Simulation summary

elementary step NH<sub>2</sub>* + O* → NH* + OH* on Ru(10-15) by r2SCAN+rVV10//rev-vdW-DF2 (remark: the same calculation in rev-vdW-DF2 missed its lab check) => energy barrier measured from the isolated adsorbed reactants 1.61 eV
cyclo[CCH<sub>2</sub>CH(O)CHCHCH]_ad + O_ad → cyclo[CCHCH(O)CHCHCH]_ad + OH_ad on the (110) surface of Mo by RPBE//rev-vdW-DF2 => energy barrier measured from the isolated adsorbed reactants 1.48 eV
Me-amd* + H<sub>2</sub>O* → HMe-amd* + OH* on the Rh(111) surface, HMe-amd: N,N'-dimethylacetamidine, Me-amd: N,N'-dimethylacetamidinate by RPBE//rev-vdW-DF2 => energy barrier measured from the isolated adsorbed reactants 0.70 eV
reaction Ir(EtCp)* + H* → Ir* + EtCpH* on Ir(211), EtCpH: 1-ethylcyclopentadiene by RPBE//rev-vdW-DF2 (remark: the saddle is only one stage's, and another may be higher; DFT didn't follow the whole path) => energy barrier measured from the isolated adsorbed reactants 1.39 eV